Re2Mo3C4 (R3m, no. 160), spin-orbit: if heavy | the bands' velocities (r2SCAN, with PBEsol's spin-orbit correction) | r²SCAN intraband plasma frequency with spin-orbit coupling correction, if any: 4.19 eV
MoTl3F6 (R-3, no. 148) | r2SCAN+U | compression modulus: 31 GPa
Ga4ZnON4 (P63mc, no. 186) | r2SCAN meta-GGA | κ_L along the highest-κ direction at room temperature (r2SCAN, BTE): 88.05 W/(m K)
FeOs2GaAlSi3 (P-1), temperature: 300 | Boltzmann equation in PET-MAD, on a structure that the potential relaxed and DFT didn't | mean lattice thermal conductivity κ_L at room temperature (BTE, machine learning potential): 5.37 W/(m K) | MLIP-BTE lattice thermal conductivity κ_L in the best-conducting direction at room temperature: 5.78 W/(m K) | κ_L along the lowest-κ direction at room temperature (MLIP, BTE): 5.00 W/(m K) | κ_ph anisotropy ratio (max/min, 300 K, MLFF + BTE): 1.16 | mean phonon thermal conductivity κ_ph at room temperature for isotopically pure material (Boltzmann transport, machine-learned force field): 5.40 W/(m K) | MLIP-BTE average phonon linewidth normalized by frequency at room temperature: 1.12 %
Nb2MgCu4Te8 (I-4m2, no. 119), temperature: 600, phases: crystal | r2SCAN meta-GGA | mean atomic volume of the crystalline phase from first-principles MD at 600 K: 31.34 Å³/atom
Al16SiSb15 (I-43m) | r2SCAN, at 300 K with vibrations | r2SCAN volume at room temperature including vibrational effects: 29.20 Å³/atom
PbC2NH8I2Br (P1) | a fit to the RPA's screening (on r2SCAN's bands) | screening parameter μ: 1.10 Å⁻¹
Al2ZnTe4 (Pc, no. 7) | HSE06 hybrid DFT | formation energy: -0.60 eV atom⁻¹
TeSeO4 (Cc, no. 9), gap: HSE06, wavelength: 589, thickness: 500 | r2SCAN+rVV10 with independent particles and HSE06's gap | variation of the optical absorption onset with polarisation: 0.03 eV | α(589 nm): 0.00 per μm | photovoltaic efficiency limit for an absorber thickness of 500 nm: 0.0 % | ε_∞ (IPA): 4.39 | V_d: 21.0
LiCa3Al6O12 (R3m) | r2SCAN, at 300 K with vibrations | r2SCAN volume at room temperature including vibrational effects: 16.60 Å³/atom
RhNbGe (F-43m, no. 216), temperature: 300, grain: 20 | r2SCAN+rVV10 | κ_L along the highest-κ direction at room temperature (r2SCAN, BTE): 36.36 W/(m K) | isotopically pure average lattice thermal conductivity at room temperature (r2SCAN, BTE): 39.53 W/(m K) | four-phonon contribution to the total scattering rate of heat-carrying phonons at room temperature (BTE, r2SCAN): 4.6 % | phonon mean free path at which the normalized cumulative κ_L reaches 0.5 (BTE with r2SCAN, T = 300 K): 70.8 nm | κ_L along a at room temperature (BTE, r2SCAN): 36.36 W/(m K) | b-axis lattice thermal conductivity at room temperature from the Boltzmann transport equation with r2SCAN: 36.36 W/(m K)
Cu6AgAu6 (I4/mmm) | r2SCAN meta-GGA | root-mean-square band velocity at E_F: 11.01 10⁵ m/s
YCa3O4 (101) surface (I4/mmm, no. 139) | r2SCAN meta-GGA | work function φ: 2.79 eV
Sc2SeS (P63/mmc) | DFT (PBEsol) | modulus of rigidity: 59 GPa | elastic modulus: 149 GPa
PdGeS (P213, no. 198) | r2SCAN+rVV10 | net spin moment: 0.00 μ_B/atom
VKO2 (R-3m, no. 166), temperature: 300 | Boltzmann equation in PET-OMat, on a structure that the potential relaxed and DFT didn't | mean lattice thermal conductivity κ_L at room temperature (BTE, machine learning potential): 5.52 W/(m K) | MLIP-BTE lattice thermal conductivity κ_L in the best-conducting direction at room temperature: 5.93 W/(m K) | κ_L along the lowest-κ direction at room temperature (MLIP, BTE): 4.69 W/(m K) | κ_ph anisotropy ratio (max/min, 300 K, MLFF + BTE): 1.26 | mean phonon thermal conductivity κ_ph at room temperature for isotopically pure material (Boltzmann transport, machine-learned force field): 5.54 W/(m K) | MLIP-BTE average phonon linewidth normalized by frequency at room temperature: 4.25 %
Sn2Mg6Ca3Si3 (P63/m, no. 176) | r2SCAN meta-GGA | calculated density: 2.98 g/cm3 | energy relative to competing phases: 56 meV per atom | cohesive energy E_c: 3.04 eV atom⁻¹
BiSn2Pt3 (Cmcm, no. 63) | r2SCAN meta-GGA | modulus of rigidity: 41 GPa | elastic modulus: 111 GPa
TaHg4Bi2F12 (P1, no. 1), wavelength: 633, thickness: 10 | r2SCAN+rVV10 | red–green coordinate a*: -3 | b*: 13 | chroma in the L*a*b* color space: 14 | solar absorptance α_s (flat surface): 56 % | visible light transmission (VLT) at 10 nm film thickness: 74 % | bandwidth of hyperbolic dispersion: 1.94 eV
Sc2CO (Fd-3m, no. 227) | HSE06 hybrid DFT | calculated energy band gap: 0.58 eV
NbTi2B6 (P6/mmm, no. 191) | r2SCAN meta-GGA | formation energy: -1.00 eV atom⁻¹
Li4ScTi3O8 (P-4m2) | r2SCAN meta-GGA | atomic volume: 9.1 Å³/atom
Sr6ScGaB6O18 (R-3, no. 148) | r2SCAN meta-GGA | atomic volume: 11.9 Å³/atom
In2SbTe (R-3m) | r2SCAN+rVV10 | ω_p,mid/ω_p,max (principal values): 1 | solar absorptance α_s (flat surface): 41 % | visible light transmission (VLT) at 10 nm film thickness: 11 % | plasmonic quality factor −ε_1/ε_2 at 532 nm: 0.21 | reflectance R at λ = 532 nm: 67 % | polarization contrast in reflectance at 532 nm: 0 points
VScC2 (R-3m, no. 166) | r2SCAN meta-GGA | atomic volume: 10.4 Å³/atom
InGa3O6 (R-3) | r2SCAN meta-GGA | modulus of rigidity: 87 GPa | elastic modulus: 231 GPa
NbTiO2 (R-3m, no. 166) | r2SCAN meta-GGA (remark: the magnetic order is undecided) | largest atomic magnetic moment: 0.07 μ_B | saturation magnetic polarisation J_s: 0.03 T | abs(P(E_F)): 21 % | FM stabilisation energy against the most favourable competing order: 1 meV per magnetic atom
Zr2CBr2 MXene (0001) surface | r2SCAN+D4 | E_surf: 0.10 J m-2
ordered Mg0.2Zn0.8O (Imm2, no. 44) | r2SCAN meta-GGA | net spin moment: 0.00 μ_B/atom
Ga3La2NaGeAs4O2 (P3m1, no. 156) | HSE06 hybrid DFT | calculated energy band gap: 0.06 eV
Ga2TlKTe3 (C2/m, no. 12) | r2SCAN+rVV10 | κ_L along the highest-κ direction at room temperature (r2SCAN, BTE): 0.70 W/(m K)
Cs3AsTe3 (P21/c, no. 14) | HSE06 hybrid DFT | calculated energy band gap: 1.69 eV